ZrCuSi2 (P4/nmm), substitutional gold impurity at the copper site (Au(Cu)), 1 in 8 by DFT-PBEsol → lattice constant a 3.690 angstrom, cell length c 9.025 angstrom, average bond length at the dopant site (8 nearest neighbors) 2.578 angstrom, per-atom volume change ΔV/V_0 1.353 %
(11-20)-oriented Zr2Se surface (P63/mmc), 6.9 Å film by HISS → calculated band gap 0.00 eV
TaWMo (Fmm2) by r2SCAN+rVV10 → near-Fermi-level density of states (DOS, window half-width ≈ 0.2 eV) 0.465 states/eV per atom, mean Fermi speed 7.542 10⁵ m/s
Nb4V2CN5 (P3m1), neutral vacancy on the carbon sublattice (v(C)), 48-atom cell by hybrid DFT (HSE06) → near-Fermi-level density of states (DOS, window half-width ≈ 0.4 eV) 0.238 states/eV per atom
(100)-oriented SrTaIr surface (P4/nmm), 9.0 Å film by DFT (r2SCAN) → work function φ 3.26 eV
NiAs-type titanium monoselenide by TM → near-Fermi-level density of states (DOS, window half-width ≈ 0.4 eV) 0.667 states/eV per atom
CaYAgS3 (C2/m), substitutional selenium impurity at the sulfur site (Se(S)) (next to 4 Ag and 2 Y), 1 in 18 by DFT (r2SCAN) → ΔE_sub 0.35 eV
SrPdAgSi2 (I-4m2), substitutional lanthanum impurity at the strontium site (La(Sr)), 1 in 5 by DFT (r2SCAN) → lattice constant a 4.359 angstrom, cell length c 10.09 angstrom, average bond length at the dopant site (16 nearest neighbors) 3.308 angstrom, per-atom volume change ΔV/V_0 -0.266 %
SrPd3CuB (P6/mmm), substitutional iron impurity at the palladium site (Fe(Pd)), 1 in 18 by DFT (r2SCAN) → near-Fermi-level density of states (DOS, window half-width ≈ 0.4 eV) 0.310 states/eV per atom, electron spin polarization in an energy window around E_F -8.23 %, net spin magnetisation per cell 2.09 μ_B, highest spin magnetic moment among all atomic sites 2.448 μ_B
TiPdSi (P-62m) by DFT (r2SCAN) → lattice constant a 6.411 angstrom, cell length c 3.730 angstrom
CaAuAs, thin (11-20)-oriented layer, about 11 Å thick (on the ordered crystal's own axes), with Bi for the outermost As by DFT-PBEsol → calculated band gap 0.00 eV
Pd2Pt2Ni4SiGe3 (Pm) by MACE-MPA-0 (machine-learned potential) → transverse sound velocity v_t of the polycrystalline aggregate 1.704 km s⁻¹, θ_D^el 240.5 K